First-principles data

PET-OMat-S (machine-learned potential) predicts that trigonal CoPd$_{2}$Ni (space group P3m1) has a heat of formation of 0.05 eV per atom.
TPSS gives L11 NiCu (-2.4% uniaxial strain along [1-100]) a mean magnitude of the group velocity on the Fermi surface of 3.772 10⁵ m/s.
DFT (PBE) gives trigonal ordered Ta$_{0.25}$Nb$_{0.75}$Se$_{2}$ (space group P3m1) (remark: doubtful: it includes the strain energy of another functional's geometry) a heat of formation of -0.83 eV per atom.
DFT (PBEsol) gives Fe3NiB4 (space group Imm2) (-2% uniaxial strain along [001]) an a-axis length of 2.931 angstrom, a cell parameter along the b axis of 2.929 angstrom, a length of lattice vector c of 14.37 angstrom, a ρ of 7.255 g/cm3, an average nearest-neighbor distance of 1.926 angstrom and a d$_{min}$(Ni–first shell) of 2.053 angstrom.
DFT (PBE) gives trirutile zinc tantalate (-2.4% uniaxial strain along [110]) an average strain perpendicular to the loading direction of 0.450 %.
r2SCAN meta-GGA gives cubic calcium fluoride a CBM effective mass of 0.56 mₑ.
r2SCAN meta-GGA predicts that monoclinic ordered Ge$_{0.375}$Si$_{0.625}$ (space group Cm) (+1.5% uniaxial strain along [100]) has a hole effective mass (harmonic mean over directions) of 0.159 mₑ, an energy difference ΔE with respect to the unstrained lattice of 2.547 meV atom⁻¹ and a uniaxial stress (+ tensile, − compressive) of 2.574 GPa.
DFT (PBEsol) predicts that trigonal Cd$_{5}$HgSe$_{5}$Te (space group P3m1) has a mean atomic volume of 29.3 A^3/atom.
DFT (PBE) gives tetragonal TaAl (space group P4/mmm) a mean atomic volume of 16.8 A^3/atom.
optB86b-vdW+U gives monoclinic MgCd$_{2}$CoO$_{4}$ (space group Cm) a largest local magnetic moment (spin contribution) of 2.659 Bohr magnetons.
MACE-MPA-0+D3(BJ) (machine-learned potential) predicts that hexagonal InCuGa$_{2}$O$_{4}$ (space group P$\bar{6}$m2) (-1.6% biaxial strain in the (10-10) plane) has an energy difference ΔE with respect to the unstrained lattice of 6.419 meV atom⁻¹ and an average in-plane stress (σ$_{xx}$ + σ$_{yy}$)/2 (tensile > 0) of -5.479 GPa.
HSE06 hybrid DFT predicts that trigonal LaSc$_{3}$O$_{6}$ (space group P3m1) (on the lattice of LaY3O6) has a theoretical energy band gap of 4.47 eV.